- ordered Al₀.₂₅In₀.₇₅N [P-43m]: revM06 (remark: doubtful: it includes the strain energy of another functional's geometry) mixing enthalpy with respect to F-43m AlN and F-43m InN 39.25 meV atom⁻¹